DFT results

When Al substituting for W at the (211) twin boundary in C11b WSi2 (substituting for W 1.6 Å from the boundary plane, one solute atom per 0.85 nm²) is calculated with DFT-r2SCAN (remark: not checked against measurements), the segregation energy from a substitutional site in bulk WSi2 (negative if bound) is -1.30 eV.